Calculated properties

When C8H6CrSe4 (P-1) is calculated with rVV10, the bulk modulus is 9 GPa. When trigonal CoNi₂Si₄Ti₂ (No. 164) is calculated with r²SCAN, the bulk modulus is 167 GPa.